Calculated properties

According to BEEF-vdW, Ti2NbB2 in P4/mbm has a density of states within about 0.2 eV of the Fermi level of 0.835 states/eV per atom.
At the PBEsol level, Cu2CdGeS2Se2 in Fmm2 shows a lowest optical phonon at the zone centre (negative if imaginary) of 49.24 cm⁻¹.